Crystal & Symmetry & System & Theory & Anharmonicity σ, without zero-point motion, at 300 K by SCPH in a learned potential \\
\hline
Sn$_{4}$BiPTe$_{4}$ & C2/m & temperature: 300 & PET-OMat, anharmonic (SCPH), on a structure that the potential relaxed and DFT didn't & 0.36 \\